Within PET-MAD-S 1.6 (machine-learned potential), ZnCd4MgSe6 in P3m1, no. 156 is found to have a heat of formation of -0.89 eV/atom.
Within TPSS, RbAlTe2 in I4/mcm is found to have a heat of formation of -0.82 eV/atom.
Ca4Ga2Al in R-3m was studied in r2SCAN-L, where its heat of formation equals -0.32 eV/atom.
Within rev-vdW-DF2, Mn2InAl in P4/mmm is found to have a heat of formation of 0.02 eV/atom.
Cr4NbTi in F-43m, no. 216 was studied in HSE06, where its heat of formation equals 0.63 eV/atom.
In3CuP2Se2 in P-4m2, no. 115 was studied in LDA, where its heat of formation equals -0.32 eV/atom.
Within PET-OMAD-S (machine-learned potential), NbAgGa2 in P4/mmm is found to have a heat of formation of -0.21 eV/atom.
InAlGa2S6 in Cm was studied in PBEsol, where its heat of formation equals -0.75 eV/atom.
Within HSE06, ZnMgNi3W in I4/mmm, no. 139 is found to have a heat of formation of -0.07 eV/atom.
AgBaP in P63/mmc, no. 194 was studied in LDA, where its heat of formation equals -0.78 eV/atom.
Within r2SCAN, TiZrN in Cmmm, no. 65 is found to have a heat of formation of -1.40 eV/atom.
Within RPA@PBEsol, L12 Ni3Cr (remark: doubtful: it includes the strain energy of another functional's geometry) is found to have a heat of formation of 0.01 eV/atom.
Within PET-OMAD-S (machine-learned potential), Cu3NbSe3Te in R3m is found to have a heat of formation of -0.42 eV/atom.
MgHg3Te4 in P-43m was studied in HSE06, where its heat of formation equals -0.46 eV/atom.
AlIn2As3 in P-3m1, no. 164 was studied in r2SCAN, where its heat of formation equals -0.18 eV/atom.
Hf2CuSb3 in P-4m2, no. 115 was studied in WC (remark: doubtful: it includes the strain energy of another functional's geometry), where its heat of formation equals -0.40 eV/atom.
ZrNbAl4 in F-43m was studied in PET-MAD-S 1.6 (machine-learned potential), where its heat of formation equals -0.50 eV/atom.
NbSe3S8 in C2, no. 5 was studied in rSCAN (remark: doubtful: it includes the strain energy of another functional's geometry), where its heat of formation equals -0.02 eV/atom.
Within HSE06, Ca2YZn3 in P4/mmm (remark: doubtful: it includes the strain energy of another functional's geometry) is found to have a heat of formation of -0.25 eV/atom.
Ga3AlBAs5 in Imm2 was studied in r2SCAN, where its heat of formation equals -0.30 eV/atom.
Within PBEsol, Ga7P2Bi3Sb2 in R3m, no. 160 is found to have a heat of formation of -0.04 eV/atom.
AuLiCl2 in I-42d, no. 122 was studied in r2SCAN, where its heat of formation equals -0.99 eV/atom.
Sc6SbAs2Se3 in C2/m, no. 12 was studied in HSE06, where its heat of formation equals -1.63 eV/atom.
ordered Ta3Se0.5S0.5 in Pm-3, no. 200 was studied in PBEsol, where its heat of formation equals -0.02 eV/atom.